{"formula": "K2LiRhCl6", "sg": "P-3m1", "xc": "r²SCAN+rVV10", "hull distance [meV atom⁻¹]": 0.0, "cohesive energy [eV atom⁻¹]": 3.46, "ρ [g/cm^3]": 2.82}
{"formula": "Y₄Co₄Ga", "sg": "C2/m, No. 12", "xc": "DFT (r2SCAN)", "Y 4d orbital occupancy per atom": 2.1, "occupied Y 4d band centre relative to E_F [eV]": -1.90, "Co 3d orbital occupancy per atom": 7.8, "occupied Co 3d band centre relative to E_F [eV]": -2.05, "Ga 4s orbital occupancy per atom": 1.2, "occupied Ga 4s band centre relative to E_F [eV]": -6.95}
{"formula": "TiVSi", "sg": "Pnma", "xc": "DFT (r2SCAN)", "remark": "metallic, and in good metals electrons carry most of the heat", "B/G": 1.70, "speed of longitudinal sound waves [km s⁻¹]": 7.91, "transverse speed of sound [km s⁻¹]": 4.54, "average sound velocity [km s⁻¹]": 5.04, "characteristic Debye temperature Θ [K]": 619, "minimum lattice thermal conductivity κ_min [W/mK]": 1.6}
{"formula": "CaAu3In2", "sg": "P6/mmm", "xc": "DFT (r2SCAN)", "real permittivity ε′ at 633 nm": -10, "imaginary dielectric function ε_2(633 nm)": 14}